Simulation summary

* a free-standing (001) film of 2 cation layers cut from monoclinic (P21/c) ZrO2, with 2 H2O taken up on each face per 27 Å² cell: r²SCAN on r²SCAN+rVV10 geometries (remark: not checked against measurements) energy with respect to the bulk monoclinic (P21/c) phase and isolated H2O at 0 K -78.0 meV per cation
* freestanding (101)-oriented tetragonal Hf0.5Zr0.5O2 (P42/nmc) thin film with a thickness of 5 cation layers, indexed on a 3.6 × 3.6 × 5.2 Å cell, Hf and Zr in alternate planes, with 4 H2O taken up on each face per 45 Å² cell: PBEsol on r²SCAN+rVV10 geometries (remark: not checked against measurements; it may have no barrier to the lower form; only metastable) energy with respect to the bulk monoclinic (P21/c) phase and isolated H2O at 0 K 10.9 meV per cation
* a free-standing (111) film of 5 cation layers cut from non-polar orthorhombic (Pbcn) HfO2, indexed on a 4.9 × 5.7 × 5.2 Å cell, with 4 H2O taken up on each face per 48 Å² cell: one-shot HSE06 on r²SCAN+rVV10 orbitals and geometries (remark: not checked against measurements) energy with respect to the bulk monoclinic (P21/c) phase and isolated H2O at 0 K -6.0 meV per cation, energy of the parent bulk crystal relative to the bulk monoclinic (P21/c) phase 65.4 meV per cation